Calculated properties

## tin selenide [Cmcm], -1% strain applied along the [100] axis
vdW-DF-C09 results
strain energy: 0.521 meV atom⁻¹
tension-positive uniaxial stress: -0.623 GPa